| formula | space group | case | theory | remark | B0 [GPa] |
|---|---|---|---|---|---|
| Mg2NbN3 | C2/c, no. 15 | - | PBEsol | - | 151 |
| FeIr4Cd3 | P4/mmm, no. 123 | - | HSE06 | - | 194 |
| YScCTe | P6_3mc, no. 186 | on the lattice of YScCSe | r2SCAN | - | 147 |
| Ag2TiCl6 | R-3, no. 148 | on the lattice of Ag2ZrCl6 | rev-vdW-DF2 | - | 14 |
| Pt5Mn | P4/mmm | - | PET-OMat-S (machine-learned potential) | not the ground state | 177 |
| Be4OsGe | F-43m, no. 216 | on the lattice of Be4FeGe | PBEsol | - | 273 |
| Ru2VO6 | P4_2/mnm, no. 136 | - | PET-OMat-S (machine-learned potential) | doubtful: it relaxed to a cell whose proportions differ from the given one's by over 8% | 217 |
| VNi5As | P4/mmm, no. 123 | - | PBEsol | - | 199 |
| V7Rh | Im-3m | - | LDA | - | 227 |
| Ta3NbAl12 | Im-3m, no. 229 | - | SevenNet-0 (machine-learned potential) | - | 125 |
| Sr2In6Ge | P-3m1, no. 164 | - | PBEsol | - | 43 |
| KBaBi | F-43m, no. 216 | - | LDA | - | 21 |
| RbNa2P | Pmmn | - | PBEsol | - | 17 |
| ZrPt4Se8Te2 | P3m1, no. 156 | on the lattice of VPt4Se8Te2 | rVV10 | - | 60 |
| ZnGeSe | P3m1, no. 156 | - | PBEsol | - | 67 |
| Ni7Al2 | P-3m1, no. 164 | - | EAM (force field) | - | 116 |